Calculated properties

HSE06@PBE predicts that ordered Mg0.5Zn0.5O (11-20) (No. 156) (d_slab = 4.9 Å) has a valence band maximum below the vacuum level of 7.1 eV.

DFT-PBEsol predicts that Rh3Al (0001) (No. 194) (d_slab = 6.5 Å) has a surface formation energy of 2.1 J m-2.

PET-OMAD-S+D3(BJ) (machine-learned potential) predicts that BiSbSeTe2 (No. 160) has a lowest ω_opt(Γ) (< 0 if imaginary) of 57.80 cm^-1.

DFT-PBE gives the (11-20) surface of TiTaSi2 (R-3m) (3.6 Å film) an average nearest-neighbor distance of 2.449 Å, a slab thickness between the outermost nuclei of 2.380 Å and a min. internuclear distance of 2.446 Å.

DFT-PBEsol gives corundum-type Rh2O3 (0001) (d_slab = 6.9 Å) an EA of 4.6 eV.

LAK predicts that In2AlPSb2 (010) (No. 44) (d_slab = 11.0 Å) has a computed lowest direct band-gap energy E_dir of 0.822 eV.

DFT-PBE gives BaSr3F4Cl4 (No. 107) a formation energy of -3.3 eV/atom.

DFT-PBEsol gives BiRuO3 (R3c) a volume per atom of 12 Å³/atom.

DFT (LDA) gives ordered Sn0.25Si0.75 (100) (No. 51) (H-terminated 6.0 Å slab) a computed lowest direct band-gap energy E_dir of 0.968 eV.

DFT-PBE predicts that Li2ScInO4 (100) (No. 119) (d_slab = 6.4 Å) (remark: doubtful: it includes the strain energy of another functional's geometry) has a surface formation energy of 0.7 J m-2.

DFT-PBE gives PdNiGe (001) (No. 129) (d_slab = 12.4 Å) a N(E) within ~0.2 eV of E_F of 0.199 states/eV per atom.

HSEsol gives SnGeSi (100) (No. 12) (H-terminated 12.4 Å slab) a computed lowest direct band-gap energy E_dir of 1.303 eV.

DFT-PBE gives Y3Sc2AlN6 (No. 156) a cell length a of 3.300 Å and a length of lattice vector c of 16.05 Å.

DFT-PBEsol predicts that PtAu (No. 123) has a cell length a of 2.811 Å and a length of lattice vector c of 12.14 Å.

PBE+D3(BJ) gives ordered Sn0.5Ge0.5O2 (No. 113) a volume per atom of 11 Å³/atom.

PBE+D3(BJ) gives TiSn2S4Se2 (No. 8) a cell length a of 13.14 Å, a b lattice parameter of 3.640 Å, a length of lattice vector c of 8.699 Å and an angle β between the conventional lattice vectors a and c of 104.4 °.

SCAN gives a two-dimensional structure of Pb2Sn2SeS5 (remark: doubtful: it includes the strain energy of another functional's geometry) a ΔE_mix vs. isostructural 2D PbSnSe3 and 2D PbSnS3 of 5.453 meV/atom.

DFT (LDA) predicts that Ag2F (10-10) (No. 164) (d_slab = 7.5 Å) has a WF of 5.2 eV.

AM05 predicts that InGa2Al2As5 (No. 8) has a harmonic mean of the directional hole effective masses of 0.096 mₑ.

MACE-MPA-0 (machine-learned potential) gives AgTe2Se (I4/mmm) a volume per atom of 26 Å³/atom.

DFT-PBE predicts that NaMnAs (No. 129) has a computed largest gap near E_F of 0.359 eV and a computed gap between the highest occupied and lowest unoccupied levels of 0.359 eV.

DFT-r2SCAN predicts that NaPt3B (P6/mmm) has a N(E) within ~0.4 eV of E_F of 0.274 states/eV per atom.

DFT-r2SCAN predicts that NiSi2 (111) (No. 225) (d_slab = 15.7 Å) (remark: doubtful: it includes the strain energy of another functional's geometry) has a surface formation energy of 1.1 J m-2.

DFT-HSE06 gives the (001) surface of Th2CeO6 (Immm) (17.5 Å film) a valence band maximum below the vacuum level of 5.2 eV.